First-principles data

| Crystal | Symmetry | Case | Functional | Remark | Result |
|---|---|---|---|---|---|
| Gd1 N2 Y1 | R-3m | - | DFT (r2SCAN) | - | computed band gap 0.00 eV |
| CsCl-type CoGa | - | - | DFT (r2SCAN) | - | net magnetic moment 0.00 μB/atom |
| Al3 B16 Mg4 Sc1 | P6/mmm | spin-orbit: if heavy | DFT (r2SCAN) | - | phonon-limited resistivity at 300 K along the best direction in r2SCAN, with any correction for spin-orbit coupling 5.26 μΩ cm; ratio of the highest to the lowest resistivity by direction in r2SCAN, with any correction for spin-orbit coupling 3.99; phonon-limited resistivity at 77 K by Ziman's formula 0.19 μΩ cm; rise of the phonon-limited resistivity with temperature at 300 K in r2SCAN, with any correction for spin-orbit coupling 0.595 % per K; Drude lifetime of the electrons at 300 K in r2SCAN, with any correction for spin-orbit coupling 26.8 fs; plasma energy in r2SCAN, with any correction for spin-orbit coupling 5.11 eV |
| Li1 S3 Y2 | C2/m | - | DFT (r2SCAN) | - | shear modulus 45 GPa; Young's modulus 111 GPa |
| Al2 As4 Hg1 Si1 | Pmn21 | - | hybrid DFT (HSE06) | - | computed band gap 1.78 eV |
| Cs4 S3 Te3(10-2) slab | P1 | - | r2SCAN+rVV10 | - | surface energy 0.30 J/m2 |
| B2 W1 | R-3m | - | DFT (r2SCAN) | with spin-orbit coupling | energy above competing phases 40 meV/atom |
| O10 Sn3 Ti2 | Pca21 | - | DFT (r2SCAN) | - | bulk modulus 200 GPa |